Computed values

[HSE] F dopant at the O site of amorphous In-Zn-O with cation ratio In:Zn = 1:2 (remark: a learned potential made the glass; not checked against measurements): width (standard deviation) of the distribution over sites of V_O filling energies (from half a molecule of F₂, charge going from +2 to +1, E_F = E_CBM) = 0.81 eV
[HISS] a-InGaZnO (In:Ga:Zn = 3:1:1) with one O atom replaced by Cl (remark: a learned potential made the glass; not checked against measurements): width (standard deviation) of the distribution over sites of V_O filling energies (from half a molecule of Cl₂, charge going from 0 to +1, E_F = E_CBM) = 0.59 eV
[DD-PBE0] N dopant at the O site of amorphous Ga-Zn-O with cation ratio Ga:Zn = 2:1 (remark: a learned potential made the glass; not checked against measurements, and a related check on crystals missed): width (standard deviation) of the distribution over sites of V_O filling energies (from half a molecule of N₂, charge going from 0 to -1, E_F = E_CBM) = 0.55 eV, width (standard deviation) of the distribution over sites of V_O filling energies (from half a molecule of N₂, charge going from +2 to -1, E_F = E_CBM) = 0.82 eV